First-principles data

trigonal Ge₂InSbTe₅ [P3m1], -1.5% [11̄00] uniaxial strain by rev-vdW-DF2 (remark: doubtful) => density of states within about 0.2 eV of the Fermi level 0.272 states/eV per atom
cubic LaGe₃ [Pm3̄m] by DFT-LDA => density of states within about 0.2 eV of the Fermi level 0.585 states/eV per atom, shear modulus (Hill average) 47.58 GPa, Young's modulus (Hill average) 119.8 GPa, elastic constant C11 132.7 GPa, elastic constant C12 58.22 GPa, elastic constant C44 56.08 GPa
rhombohedral CuCdC₂O₆ [R3̄] by GGA-PBE => density of states within about 0.2 eV of the Fermi level 0.495 states/eV per atom, spin polarisation near the Fermi level -99.88 %, largest spin moment on one atom 0.613 μB
orthorhombic AuCuSn₈ [C222] by optB88-vdW => density of states within about 0.2 eV of the Fermi level 0.457 states/eV per atom